First-principles data

At the PBEsol on HSE06 geometries level, a pair made of Hf-site W and Hf-site Si in baddeleyite-type HfO$_2$ (charge 0, spin 1, about C1 symmetry, nucleus: Hf with 7 O at 2.03 to 2.30 Å, 3.32 Å from the atom with the most spin) (remark: hardly checked against measurements for such a metal; the isotropic part lacks core polarization) shows a ¹⁷⁷Hf isotropic hyperfine parameter a$_{iso}$ of 12.1 MHz and a ¹⁷⁷Hf dipolar HFC A$_{dip}$ (A∥ = A$_{iso}$ + 2A_dip) of 0.35 MHz.